When Ba3SiS4O [R3m, No. 160] is calculated with GGA-PBEsol, the onset of strong absorption (10 per μm) is 3.295 eV, the reflectance at 589 nm is 17.65 %, the refractive index at 589 nm is 2.449, the extinction coefficient at 589 nm is 0.000, the refractive index at 193 nm is 2.086 and the extinction coefficient at 193 nm is 1.916.
When the (001) surface of Pd4Au [Immm, No. 71] (t_film = 6.9 Å) is calculated with GGA-PBEsol, the calculated band gap is 0.00 eV.
We ran HSE06 hybrid DFT on O replacing N (site 1 of 2) in Hf2ZrN2 [R3m, No. 160] (substituted fraction x = 1/14) and found that its density of states within about 0.4 eV of the Fermi level is 0.416 states/eV per atom.
We ran MACE-MPA-0+D3(BJ) (machine-learned potential) on the (101) surface of Rb2TeBr6 [I4/m, No. 87] (t_film = 12.4 Å) and found that its surface energy is 0.15 J/m2.
We ran HSE06 hybrid DFT on Mg replacing Cd in chalcopyrite CdSnAs2 [I-42d, No. 122] (substituted fraction x = 1/8) and found that its calculated widest gap near the Fermi level is 0.353 eV and its calculated gap between filled and empty levels is 0.353 eV. When undoped CdSnAs2 (chalcopyrite, I-42d) is measured, the band gap is 0.26 eV (298 K).
We ran r2SCAN+rVV10 on the (010) surface of RuRhTe4 [P21/c] (12.8 Å film) and found that its calculated band gap is 0.00 eV.
We ran HISS on a neutral Se vacancy in Sc5Se4 [I4/m, No. 87] (27 atoms per supercell) and found that its density of states within about 0.4 eV of the Fermi level is 0.673 states/eV per atom.
We ran GGA-PBEsol on F replacing O in tetragonal GeO2 (12.5% F substitution) and found that its calculated widest gap near the Fermi level is 0.480 eV and its calculated gap between filled and empty levels is 0.000 eV. In experiments on undoped GeO2 (rutile, P42/mnm), the band gap is 4.68 eV.
When Sc replacing Ti in TiTaCo3Cu [R3m, No. 160] (substituted fraction x = 1/4) is calculated with r2SCAN+rVV10, the density of states within about 0.4 eV of the Fermi level is 1.214 states/eV per atom.
We ran GGA-PBEsol on a neutral In vacancy (site 2 of 3) in In6NPAs4 [C2, No. 5] (36-atom supercell, referenced to the pure elements) and found that its formation energy is 3.20 eV.
We ran GGA-PBEsol on V5Pd [Cmmm] and found that its volume is 13.2 Å³/atom.
When As replacing Sn in Ni2AuSn [I4/mmm, No. 139] (substituted fraction x = 1/8) is calculated with SevenNet-l3i5 (machine-learned potential) (remark: doubtful: it relaxed to a cell whose proportions differ from the given one's by over 8%), the substitution energy is 0.47 eV.
We ran r2SCAN meta-GGA on Yb2CdS4 [I41/amd] and found that its lattice constant a is 7.866 Å and its lattice constant c is 11.11 Å.
We ran SOGGA on CaZn3Ga [I4mm, No. 107] and found that its density of states within about 0.4 eV of the Fermi level is 0.401 states/eV per atom.
We ran GW (G0W0 from r2SCAN) on a neutral Se interstitial in AgInSe2O8 [C2/m] (36-atom cell) and found that its calculated widest gap near the Fermi level is 3.524 eV and its calculated gap between filled and empty levels is 3.524 eV.
We ran GGA-PBEsol on the (110) surface of YScPt2 [Fm-3m, No. 225] (t_film = 4.8 Å) and found that its surface energy is 1.09 J/m2.